Calculated properties

a 3-layer stack of α-In2Se3-type Ga2Se3 (fourfold side down) in AbBcA BaAcB AbBcA stacking (sites lettered from the bottom, anions in capitals) was studied in r²SCAN+rVV10 (remark: rough, as the gap is nearly or fully closed), where its spacing between the facing atomic planes of layers 1 and 2 (from the bottom) equals 3.262 Å and its spacing between the facing atomic planes of layers 2 and 3 (from the bottom) equals 3.257 Å.

Within DFT (LDA), a 6-layer stack of BN in Ab Bc Ab Bc Ca Bc stacking (sites lettered from the bottom, anions in capitals) (remark: not checked against measurements) is found to have a spacing between the facing atomic planes of layers 1 and 2 (from the bottom) of 3.226 Å, a spacing between the facing atomic planes of layers 2 and 3 (from the bottom) of 3.228 Å, a spacing between the facing atomic planes of layers 3 and 4 (from the bottom) of 3.229 Å, a spacing between the facing atomic planes of layers 4 and 5 (from the bottom) of 3.232 Å and a spacing between the facing atomic planes of layers 5 and 6 (from the bottom) of 3.226 Å.

Within optB86b-vdW, 4-layer GaS with AbbA CaaC AccA CaaC stacking (sites lettered from the bottom, anions in capitals) (remark: not checked against measurements) is found to have a spacing between the facing atomic planes of layers 1 and 2 (from the bottom) of 3.123 Å, a spacing between the facing atomic planes of layers 2 and 3 (from the bottom) of 3.152 Å and a spacing between the facing atomic planes of layers 3 and 4 (from the bottom) of 3.159 Å.

Within rev-vdW-DF2, a 4-layer stack of WSi2N4 in AbBcBbA BcCaCcB CaAbAaC BcCaCcB stacking (sites lettered from the bottom, anions in capitals) (remark: not checked against measurements) is found to have a spacing between the facing atomic planes of layers 1 and 2 (from the bottom) of 2.997 Å, a spacing between the facing atomic planes of layers 2 and 3 (from the bottom) of 2.997 Å and a spacing between the facing atomic planes of layers 3 and 4 (from the bottom) of 2.996 Å.

Within DFT (LDA), 6-layer WSe₂ in AbA BcB CaC BcB CaC AbA stacking (sites lettered from the bottom, anions in capitals) (remark: not checked against measurements) is found to have a spacing between the facing atomic planes of layers 1 and 2 (from the bottom) of 3.076 Å, a spacing between the facing atomic planes of layers 2 and 3 (from the bottom) of 3.085 Å, a spacing between the facing atomic planes of layers 3 and 4 (from the bottom) of 3.089 Å, a spacing between the facing atomic planes of layers 4 and 5 (from the bottom) of 3.087 Å and a spacing between the facing atomic planes of layers 5 and 6 (from the bottom) of 3.077 Å.